Simulation summary

Q: What does r2SCAN give for Sc on Hf's site next to W on Hf's site in HfZrO4 [Pc] (polar orthorhombic phase, Hf and Zr in alternate (001) planes, charge +1)?
A: The atoms-in-molecules (AIM) charge of one oxygen atom 3.0 Å from the defect's center is -1.32 e, the atoms-in-molecules (AIM) charge of one zirconium atom 3.0 Å from the defect's center is 2.68 e, the atoms-in-molecules (AIM) charge of one oxygen atom 3.1 Å from the defect's center is -1.25 e, the atoms-in-molecules (AIM) charge of one oxygen atom 3.7 Å from the defect's center is -1.23 e, the atoms-in-molecules (AIM) charge of one oxygen atom 3.8 Å from the defect's center is -1.33 e and the average Bader charge of 2 O atoms 3.9 Å from the defect center is -1.31 e.

Task: estimate the r2SCAN result for the Ga_Al–Zn_Al pair in sapphire (Al2O3) (charge -1, atom: O with 2 Al at 1.80 to 1.88 Å, 1 Zn at 1.94 Å and 1 Ga at 2.00 Å, 1.9 Å from the defect).
Answer: QTAIM atomic charge of O in the ground state -1.52 e and Bader charge difference Δq of O (defective minus pristine crystal) 0.16 e